When the reaction C2H3O2* + N2H4 → AcOH + NHNH2* at a full inhibitor layer of acetic acid (bound by AcOH + OH* → C2H3O2* + H2O; 0.7 per nm²) on SiOCH, modeled as methylated amorphous SiO₂ with 2.8 Si-CH₃ and 1.4 OH per nm² (cell footprint 1.45 nm²) is calculated with HSE06-D3(BJ)//r²SCAN+rVV10 (remark: r2SCAN+rVV10 missed its lab check on layers' densities and losses; one patch of a glass that a learned potential made; the slab may have a lower form), the E(adsorbed products) − E(separated reactants) is -0.07 eV, the reaction energy from the separated reactants to the separated products is 0.37 eV and the ΔE_des (gaseous product) is 0.44 eV.
We ran transition-state theory on r²SCAN+rVV10 on the reaction MoOCl4 → MoOCl3* + Cl* (with one of the surface's O pulled off it and onto the Mo in the product's settled form) on amorphous HfO₂ surface with 6.7 F atoms per nm² (A = 1.19 nm², P = 10 Pa) (remark: this method missed its lab check on sticking probabilities; a lower path may exist; an unconfirmed saddle; one patch of a glass that a learned potential made; the slab has a lower form; with estimated vibrations) and found that its Arrhenius activation energy Ea with the adsorbed state as initial state, T = 250 °C is 0.95 eV, its base-10 logarithm of the Arrhenius A factor for reaction from the adsorbed precursor state in s⁻¹ at 250 °C is 12.8, its log10 of the rate constant from the adsorbed state in s⁻¹ at 250 °C is 3.6, its base-10 logarithm of the reverse rate coefficient in s⁻¹ at 250 °C is 0.0 and its log₁₀ of the forward reaction rate per surface site (s⁻¹) at 250 °C, back reaction ignored is 3.5.
When the reaction HfCl4 → HfCl3* + Cl* at a full inhibitor layer of butanethiol (bound by BuSH → C4H9S* + ½ H2; 5.6 per nm²), less one molecule per cell, on clean Cu(110) (A = 1.08 nm², P = 10 Pa) is calculated with transition-state theory on optB88-vdW//r²SCAN+rVV10 (remark: not checked against measurements; from a constrained structure, not a true saddle; the inhibitors move aside, over an unknown barrier; the top may be a constrained point on the way into the layer; with estimated vibrations), the log10 of the site-normalised net rate (s⁻¹) at 150 °C, parallel reactions not considered is -10.4, the log10 of the site-normalised net rate (s⁻¹) at 250 °C, parallel reactions not considered is -8.4 and the log10 of the site-normalised net rate (s⁻¹) at 350 °C, parallel reactions not considered is -7.1.
We ran r²SCAN+rVV10 on the reaction [C6H6N]* + GaMe3 → Me* + [C6H6N]GaMe2 (GaMe3 = trimethylgallium) at a full inhibitor layer of aniline (bound by aniline → C6H6N* + ½ H2; 4.5 per nm²) on pristine (100) surface of TiN (cell footprint 1.78 nm²) (remark: not checked against measurements; a higher saddle may lie on the way; from a constrained structure, not a true saddle) and found that its TS energy relative to separated reactants is 1.94 eV and its activation energy Ea referenced to the adsorbed state is 2.44 eV.
When the reaction MoOF4 → MoF4* + O* on uncovered cubic TaN(100) in a distorted form (A = 1.54 nm², P = 10 Pa) is calculated with transition-state theory on optB88-vdW//r²SCAN+rVV10 (remark: r2SCAN+rVV10 missed its lab check on sticking probabilities; a lower path may exist; a structure isn't fully relaxed; its electronic state is in doubt; the ideal slab's distortion is peculiar to this cell), the Arrhenius activation energy Ea with the adsorbed state as initial state, T = 250 °C is 1.23 eV, the log10 of the rate constant from the adsorbed state in s⁻¹ at 250 °C is 1.6 and the lg of the reactive collision probability at the surface at 250 °C is 0.0.
We ran transition-state theory on rev-vdW-DF2//r²SCAN+rVV10 on the reaction SiH3(NiPr2) → SiH2(NiPr2)* + H* (SiH3(NiPr2) = (diisopropylamino)silane) at a full inhibitor layer of butanethiol (bound by BuSH → C4H9S* + ½ H2; 6.1 per nm²) on clean W(110) (A = 1.48 nm², P = 10 Pa) (remark: not checked against measurements; from a constrained structure, not a true saddle; the final products' energy is unknown; with estimated vibrations) and found that its log10 of the site-normalised net rate (s⁻¹) at 150 °C, parallel reactions not considered is -69.6, its log10 of the site-normalised net rate (s⁻¹) at 250 °C, parallel reactions not considered is -56.7 and its log10 of the site-normalised net rate (s⁻¹) at 350 °C, parallel reactions not considered is -47.8.
We ran optB88-vdW//r²SCAN+rVV10 on tetrakis(dimethylamido)hafnium adsorbed on a full inhibitor layer of diethyl disulfide (bound by Et2S2 → 2 C2H5S*; 2.5 per nm²) on clean Ru(0001) (cell footprint 1.57 nm²) (remark: not checked against measurements) and found that its non-dissociative adsorption energy (negative if bound) is -0.88 eV.
We ran optB88-vdW//r²SCAN+rVV10 on the reaction Si-H* + Ru(acac)2(CO)2 → Si-Ru(acac)(CO)2* + Hacac (Ru(acac)2(CO)2 = bis(acetylacetonato)dicarbonylruthenium) on H-terminated Si(100)-(2×1), one H per surface dimer atom (cell footprint 2.36 nm²) (remark: not checked against measurements) and found that its E(adsorbed products) − E(separated reactants) is -0.79 eV, its reaction energy from the separated reactants to the separated products is -0.63 eV and its ΔE_des (gaseous product) is 0.16 eV.